| Formula | System | Theory | Remark | Result |
|---|---|---|---|---|
| the gas-phase reaction ZnMe2 + H2S → ZnMe(SH) + CH4 | - | ωB97M(2)//PBE0-D3(BJ) | not checked against measurements; the barrier from the reactants' complex may be much higher | activation enthalpy at 298 K (one step, from separated reactants) 86.1 kJ/mol |
| the reaction HCOOH* → COOH* + H* on Ru(0001) | - | optB88-vdW//rev-vdW-DF2 | the same calculation in rev-vdW-DF2 missed its lab check | activation barrier from the adsorbed reactant 0.34 eV; energy of the transition state relative to the gas-phase reactant -0.52 eV |
| a 3-atom Ag cluster on Ir(111) | lowest form found, unreacted with the surface | DFT-PBEsol | the same calculation in r2SCAN+rVV10 missed its lab check | binding energy per atom against isolated adatoms (positive if bound) 0.12 eV; energy to detach one atom as an isolated adatom 0.25 eV; energy per atom relative to the bulk metal 0.11 eV; binding energy per atom against free atoms (positive if bound) 2.98 eV |
| Mg + V system (two neutral atoms in free space) | putative electronic ground state | scalar-relativistic r2SCAN | - | energy of the next electron configuration found above the lowest (0.5 Å apart) 0.53 eV; energy of the next electron configuration found above the lowest (0.6 Å apart) 0.14 eV; energy of the next electron configuration found above the lowest (0.7 Å apart) 0.36 eV; energy of the next electron configuration found above the lowest (0.8 Å apart) 0.38 eV; energy of the next electron configuration found above the lowest (0.9 Å apart) 0.13 eV; energy of the next electron configuration found above the lowest (1 Å apart) 0.01 eV |